Calculated properties

crystal; space group; system; functional; remark; result
Cl on O's site in amorphous Ga-Zn oxide (Ga:Zn = 2:1); -; at an O site originally bonded to Ga at 1.94 Å, Zn at 1.97 Å, Zn at 1.98 Å, Ga at 2.13 Å; hybrid DFT (HSE06); "a learned potential made the glass; not checked against measurements; one site in one model"; Fermi level, counted upwards from the conduction band minimum, at which the ion takes two electrons and parts into a neutral O vacancy and a distant ion (charge +1) -0.10 eV
the aqueous cleavage of the Ge-O bond of Ge(GeH3)(OH)2-OGeH3 (a cluster model of germanium's native oxide) by H3PO4; -; 3 further explicit waters, etchant at 1 mol/L, associative path; PBE0-D3(BJ)/SMD//B3LYP-D4; this method missed its lab check; "ΔG(separated reactants → reactant complex) at 25 °C -1.2 kJ mol⁻¹; first transition-state free energy with respect to infinitely separated reactants (germanium–oxygen bond formation and hydrogen transfer, 25 °C) 44.6 kJ mol⁻¹; free energy ΔG of the reaction intermediate referenced to infinitely separated reactants (adduct, 25 °C) 29.2 kJ mol⁻¹; Gibbs free energy of the product complex relative to the separated reactants at 25 °C 10.3 kJ mol⁻¹"
perovskite CaTiO3 with 1 La for Ca and 1 Li for Ca in 8 formula units; -; lowest arrangement found, stress-free, space group Pm, pseudocubic axes a ≤ b ≤ c; DFT (LDA); "the same calculation in r2SCAN+rVV10 missed its lab check; the perovskite cell's tilts and polarity may come from its cation order; the cell is polar, so this may be a frozen ferroelectric's response"; "frequency of the soft mode polarized along a 109 cm-1; soft TO mode frequency for E ∥ b 108 cm-1; soft-mode wavenumber along c 246 cm-1; Δε_soft/ε_ion along a 0.10; proportion of the ionic dielectric response along b arising from the soft phonon 0.34; relative contribution of the soft mode to the lattice dielectric constant along c 0.20"
O vacancy with added NH near the interface of SiO2 on relaxed Si0.25Ge0.75(001); -; 0.0 Å into the a-SiO₂ from interface 1; TASK; "one site in one model; a metastable level in HSE06; the passivant doesn't stay bonded at the defect; its rebonding leaves an atom further out short of a bond; the same calculation in HSE06 missed its lab check"; defect transition level (-1/-2) above EV of Si₀.₂₅Ge₀.₇₅ 0.32 eV
reaction Ni(EtCp)2(g) + 2/3 Si3H8(g) → NiSi2(s) + 2 cyclo[C(CHCH3)CHCHCHCH](g) + 11/3 H2(g); -; -; ωB97M(2) with measured sublimation enthalpies and rev-vdW-DF2's formation energy of the solid; the same calculation in ωB97M-V missed its lab check; enthalpy change of the reaction at 298 K 0.84 eV
InGaZnO₄; P2/m; complex of W substituting for In and an O self-interstitial, cation-ordered structure, In site coordinated by 6 O, average distance 2.19 Å, total magnetic moment 0 μB for q = +1 and 1 μB for q = 0, metastable configuration for q = +1; hybrid DFT (HSE06); such energies were too low in their lab check; "vertical photoionization energy for electron emission from charge state 0 1.26 eV; Eem for hole capture at q = 0 (vertical, if radiative) 1.76 eV"
monoclinic HfO₂; -; complex of Si substituting for Hf and W substituting for Hf, charge -1, spin 1/2, about C1 symmetry, nucleus: Hf with 7 O at 2.05 to 2.26 Å, 3.37 Å from the atom with the most spin; r2SCAN on HSE06 geometries; "hardly checked against measurements for such a metal; may be spin-contaminated; the isotropic part lacks core polarization"; "A_iso(¹⁷⁷Hf) 26.7 MHz; axial part (A∥ − A_iso)/2 of the ¹⁷⁷Hf hyperfine tensor -0.67 MHz"
individual tin adatom on the surface of monolayer 1T-HfS₂; -; unreacted with the surface; rev-vdW-DF2; "the same calculation in r2SCAN+rVV10 missed its lab check; the program warned about an electronic state"; energy required to remove the adatom from the surface to vacuum as a free atom 2.33 eV
amorphous In₂O₃; -; "In atom (bonded to 6 O; 2.72 Å from the defect) at interstitial H (charge +1; as a hydroxyl; nearest metals In at 2.4 Å, In at 2.7 Å, In at 2.8 Å, In at 2.9 Å and In at 3.7 Å)"; DFT (r2SCAN); "such values missed their lab check, which had only other elements; a learned potential made the glass"; "C_Q (e²qQ/h) of ¹¹⁵In -152 MHz; electric field gradient asymmetry parameter 0.32"
ZB InP; -; complex of C substituting for P and a P-on-In antisite defect, charge +1, C3v symmetry, local vibrational mode: the 4th highest of 8 found about its light atoms, mostly of atoms other than the defect's P and C, in a phonon gap; DFT (r2SCAN); "its lab check passed, but had no case like this; further local modes may be missing"; harm. freq. 284 cm-1
second transition state for Si–O bond cleavage in Si(OH)₂F-OSi(OH)₃ (SiO₂ cluster model) by H₃PO₄ in aqueous solution; -; "2 further explicit waters, etchant at 1 mol/L, associative path; at this point: Si-O breaks and H transfer"; ωB97M-V/SMD//B3LYP-D4; -; "Si-O Wiberg bond order (bond to the leaving group) 0.40; IAO atomic charge at the Si centre 1.93 e; IAO partial charge of the leaving oxygen atom -0.92 e"
HfO₂ (polar orthorhombic Pca2₁) doped with Ca on 6.25% of the cation sublattice and charge-balanced by vacancies on 3.12% of O sites; -; film orientation (111), biaxial strain +2%, one Hf₃₀Ca₂O₆₂ SQS, switching path: uniform, via tetragonal; r2SCAN+rVV10; "this method missed its lab check; the tetragonal structure is distorted; real films switch at far lower fields"; "intrinsic switching field from the maximum slope of the energy path, forward 10.1 MV/cm; homogeneous-switching coercive field from the path's steepest slope, backward 5.7 MV/cm"